* BaCu₂Te₂ [Pnma], (010) surface, 8.8 Å thin film: GGA-PBEsol ionization potential (IP) 3.8 eV
* Cd₂ZnSeTe₂ [Cm], (010) surface, 4.4 Å thin film: r²SCAN ionization potential (IP) 5.7 eV
* Fr₂PtI₆, film with its surfaces parallel to the (111) planes, around 13 Å in thickness, indices relative to the ordered structure's axes: GGA-PBEsol ionization potential (IP) 5.4 eV
* Sr₂SbBr [R3̄m], (112̄0) surface, 9.5 Å thin film: r²SCAN ionization potential (IP) 3.8 eV
* RbScTe₂ [R3̄m], (112̄0) surface, 4.3 Å thin film: HISS ionization potential (IP) 5.5 eV
* ordered Cd₀.₈Zn₀.₂Te [I4̄], (100) surface, 15.2 Å thin film: r2SCAN+D4 ionization potential (IP) 5.3 eV
* MoTlOCl₄, oxygen-site phosphorus in a sheet, 1 out of 4: HSE ionization potential (IP) 7.3 eV
* BaO (barium oxide), film with its surfaces parallel to the (101̄0) planes, with a thickness of about 8 Å: SCAN+rVV10 ionization potential (IP) 2.9 eV
* TiSn₄Se₁₀, 2D sheet: vdW-DF3-opt1 ionization potential (IP) 6.0 eV
* MgHfN₂ [R3̄m], (101̄0) surface, 3.7 Å thin film: r²SCAN ionization potential (IP) 3.9 eV
* ordered In₀.₅Ga₀.₅As [P4̄m2], (100) surface, 18.7 Å thin film: HSE ionization potential (IP) 5.2 eV
* CaBe2N2 [I4/mcm], (100) surface, 5.5 Å film: GGA-PBEsol ionization potential (IP) 4.8 eV
* NH₄At [P4̄3m], (110) surface, 6.2 Å thin film: r2SCAN+D3(BJ) ionization potential (IP) 5.2 eV
* PaCl₄ (protactinium tetrachloride) [I4₁/amd], (001) surface, 11.2 Å thin film: HSE ionization potential (IP) 6.1 eV
* LiBaP [P6̄m2], (112̄0) surface, 17.5 Å thin film: r²SCAN ionization potential (IP) 2.8 eV
* ordered Pb₂CdSe₂.₅Te₀.₅ [P3̄m1], (101̄0) surface, 7.4 Å thin film: TASK ionization potential (IP) 4.8 eV
* ordered WS₁.₄Se₀.₆, sulfur-site antimony (site 3 of 7) in a sheet, 1 out of 14: LDA ionization potential (IP) 5.6 eV
* TiSi₂C₃ [P3m1], (112̄0) surface, 6.3 Å thin film: LDA ionization potential (IP) 4.6 eV
* Pb₂HgS₃ [C2/m], (100) surface, 12.0 Å thin film: LDA ionization potential (IP) 4.8 eV
* WSTe, sheet: EV93 (remark: doubtful) ionization potential (IP) 5.4 eV
* Si2Se [Cmcm], sheet, 3 layers: r2SCAN+rVV10 ionization potential (IP) 4.8 eV
* TlCdBr₃ [Pnma], (001) surface, 7.6 Å thin film: SG4 ionization potential (IP) 6.3 eV
* CaMgO2, (010) film, about 9 Å thick, with Cd for the outermost Mg: HSE ionization potential (IP) 4.6 eV
* K₂BaCd₂Te₄ [C2/m], (010) surface, 6.9 Å thin film: r²SCAN ionization potential (IP) 3.3 eV